Relaxed structures from a DFT study of interstitial Cu at the Σ13 (510)[001] symmetric tilt grain boundary in rock-salt TiN

They can include metastable forms and reference structures, such as a clean host or a free molecule. Learned potentials proposed many of the starting structures, and made any amorphous part.

A slab (116 N and 116 Ti atoms), relaxed in r2SCAN with the first 24 atoms held:
232
Lattice="8.4644 0 0 4.2322 10.79 0 0 0 38.02" pbc="T T F"
Ti 5.29 3.274 17.251
Ti 9.522 3.274 17.251
N 3.174 3.238 17.423
N 7.406 3.238 17.423
Ti 3.174 5.272 17.746
Ti 7.406 5.272 17.746
N 5.29 5.307 17.882
N 9.522 5.307 17.882
Ti 5.29 7.287 18.041
Ti 9.522 7.287 18.041
N 3.174 7.418 18.047
N 7.406 7.418 18.047
Ti 3.174 7.287 19.978
Ti 7.406 7.287 19.978
N 5.29 7.418 19.972
N 9.522 7.418 19.972
N 3.174 5.307 20.137
N 7.406 5.307 20.137
Ti 5.29 5.272 20.273
Ti 9.522 5.272 20.273
N 5.29 3.238 20.596
N 9.522 3.238 20.596
Ti 3.174 3.274 20.768
Ti 7.406 3.274 20.768
N 3.174 3.521 6.506
N 7.406 3.52 6.507
Ti 5.289 3.596 6.668
Ti 9.524 3.596 6.668
N 5.29 5.49 6.951
N 9.522 5.49 6.951
Ti 3.174 5.468 7.14
Ti 7.406 5.467 7.14
N 3.174 7.522 7.369
N 7.406 7.522 7.369
Ti 5.29 7.484 7.548
Ti 9.523 7.484 7.548
N 5.29 9.544 7.753
N 9.522 9.544 7.753
Ti 7.407 9.509 7.933
Ti 11.639 9.509 7.933
N 3.173 0.773 8.165
N 7.405 0.773 8.165
Ti 1.058 0.719 8.307
Ti 5.29 0.72 8.307
Ti 3.174 2.77 8.466
Ti 7.406 2.769 8.463
N 5.29 2.894 8.523
N 9.522 2.894 8.523
N 3.174 4.983 9.041
N 7.406 4.983 9.041
Ti 5.29 4.984 9.089
Ti 9.522 4.984 9.089
Ti 3.175 7.077 9.526
N 5.291 7.059 9.481
Ti 7.407 7.077 9.525
N 9.523 7.059 9.481
Ti 5.29 9.124 9.911
N 7.406 9.143 9.878
Ti 9.522 9.124 9.911
N 11.638 9.143 9.878
N 1.058 0.418 10.275
Ti 3.174 0.426 10.311
N 5.29 0.418 10.275
Ti 7.406 0.426 10.311
Ti 1.058 2.509 10.605
Ti 5.29 2.509 10.605
N 3.174 2.491 10.661
N 7.406 2.491 10.66
Ti 3.174 4.558 11.084
N 5.29 4.555 11.147
Ti 7.406 4.557 11.084
N 9.522 4.555 11.147
Ti 5.29 6.639 11.526
Ti 9.522 6.639 11.526
N 3.174 6.628 11.575
N 7.406 6.628 11.574
Ti 7.406 8.717 11.925
Ti 11.638 8.717 11.925
N 5.29 8.711 11.968
N 9.522 8.711 11.968
N 3.174 0.008 12.346
N 7.406 0.008 12.346
Ti 1.058 0.015 12.353
Ti 5.29 0.015 12.353
N 1.058 2.088 12.733
N 5.29 2.088 12.733
Ti 3.174 2.08 12.795
Ti 7.406 2.08 12.795
Ti 5.29 4.132 13.225
Ti 9.522 4.132 13.225
N 3.174 4.154 13.178
N 7.406 4.154 13.178
Ti 3.174 6.221 13.647
N 5.29 6.223 13.605
Ti 7.406 6.221 13.647
N 9.522 6.223 13.605
Ti 5.29 8.299 14.049
N 7.407 8.306 14.014
Ti 9.523 8.299 14.049
N 11.639 8.306 14.014
N 5.29 10.386 14.415
Ti 7.406 10.373 14.384
N 9.522 10.386 14.415
Ti 11.638 10.373 14.383
Ti 1.058 1.674 14.822
N 3.174 1.659 14.846
Ti 5.29 1.674 14.821
N 7.406 1.659 14.846
Ti 3.174 3.738 15.257
N 5.29 3.724 15.298
Ti 7.406 3.738 15.256
N 9.522 3.724 15.298
N 3.174 5.797 15.722
Ti 5.29 5.8 15.667
N 7.406 5.797 15.722
Ti 9.522 5.8 15.667
N 5.29 7.92 16.087
N 9.522 7.92 16.087
Ti 3.174 7.978 16.138
Ti 7.406 7.978 16.138
Ti 5.29 10.065 16.38
Ti 9.522 10.065 16.38
N 7.407 10.006 16.498
N 11.639 10.006 16.498
Ti 3.173 1.26 16.794
Ti 7.405 1.26 16.794
N 1.058 1.226 16.971
N 5.291 1.226 16.971
N 3.175 1.226 21.048
N 7.407 1.226 21.048
Ti 1.057 1.26 21.224
Ti 5.289 1.26 21.224
N 5.291 10.005 21.521
N 9.523 10.005 21.521
Ti 7.406 10.064 21.639
Ti 11.638 10.064 21.639
N 3.174 7.919 21.932
N 7.407 7.919 21.932
Ti 5.29 7.977 21.881
Ti 9.523 7.977 21.881
N 5.29 5.796 22.297
N 9.523 5.796 22.297
Ti 3.174 5.799 22.352
Ti 7.406 5.799 22.352
N 3.174 3.724 22.721
N 7.406 3.724 22.721
Ti 5.29 3.738 22.762
Ti 9.522 3.738 22.762
N 1.058 1.658 23.172
Ti 3.174 1.674 23.197
N 5.29 1.658 23.172
Ti 7.406 1.674 23.197
Ti 5.29 10.373 23.635
N 7.406 10.386 23.603
Ti 9.522 10.373 23.635
N 11.638 10.386 23.603
N 5.291 8.306 24.004
Ti 7.407 8.298 23.97
N 9.523 8.306 24.004
Ti 11.639 8.298 23.97
N 3.175 6.222 24.414
Ti 5.29 6.22 24.372
N 7.407 6.222 24.414
Ti 9.523 6.22 24.372
Ti 3.174 4.131 24.793
Ti 7.406 4.131 24.793
N 5.29 4.154 24.841
N 9.523 4.154 24.841
Ti 1.058 2.079 25.223
Ti 5.29 2.079 25.223
N 3.175 2.087 25.286
N 7.407 2.087 25.286
N 1.058 0.008 25.672
Ti 3.174 0.014 25.666
N 5.29 0.008 25.672
Ti 7.407 0.014 25.666
Ti 5.29 8.716 26.093
N 7.407 8.711 26.051
Ti 9.523 8.716 26.093
N 11.639 8.711 26.051
N 5.291 6.627 26.444
N 9.523 6.627 26.444
Ti 3.175 6.638 26.492
Ti 7.407 6.638 26.492
N 3.174 4.554 26.872
Ti 5.291 4.557 26.934
N 7.407 4.554 26.872
Ti 9.523 4.557 26.934
N 1.058 2.49 27.358
Ti 3.174 2.508 27.414
N 5.29 2.49 27.358
Ti 7.406 2.508 27.414
Ti 1.059 0.425 27.708
N 3.175 0.417 27.744
Ti 5.291 0.425 27.708
N 7.407 0.417 27.744
N 5.291 9.142 28.14
Ti 7.407 9.123 28.108
N 9.523 9.142 28.14
Ti 11.639 9.123 28.108
N 3.175 7.057 28.538
Ti 5.291 7.076 28.493
N 7.407 7.057 28.538
Ti 9.523 7.076 28.493
Ti 3.175 4.983 28.93
Ti 7.407 4.983 28.93
N 5.291 4.982 28.977
N 9.523 4.982 28.977
N 3.174 2.893 29.495
N 7.406 2.893 29.495
Ti 5.29 2.769 29.554
Ti 9.523 2.769 29.554
Ti 3.174 0.718 29.712
Ti 7.407 0.718 29.712
N 1.058 0.771 29.854
N 5.29 0.771 29.854
Ti 5.291 9.508 30.086
Ti 9.523 9.508 30.086
N 7.406 9.543 30.265
N 11.638 9.543 30.265
Ti 3.175 7.482 30.471
Ti 7.407 7.482 30.471
N 5.29 7.521 30.65
N 9.523 7.521 30.65
Ti 5.291 5.467 30.879
Ti 9.523 5.467 30.879
N 3.174 5.489 31.067
N 7.406 5.489 31.067
Ti 3.175 3.595 31.351
Ti 7.407 3.595 31.351
N 5.29 3.519 31.512
N 9.523 3.519 31.512
